Simulation summary

OH-terminated amorphous SiO2 (4.1 OH nm⁻²), reaction O-H* + HfI4 → O-HfI3* + HI at a full inhibitor layer of bis(dimethylamino)dimethylsilane (bound by SiMe2(NMe2)2 + H* → SiC4H12N* + C2H7N; 2.1 per nm²), 1.45 nm² cell by r2SCAN+rVV10 (remark: not checked against measurements; one patch of a glass that a learned potential made; the slab has a lower form) => transition-state level, with the zero of energy at the separated reactants -0.05 eV, activation barrier from the adsorbed state 0.60 eV, change in transition-state energy on inhibition, inhibited minus uninhibited, most favourable site on each surface 0.76 eV, E(adsorbed products) − E(separated reactants) -0.14 eV, reaction energy from the separated reactants to the separated products -0.48 eV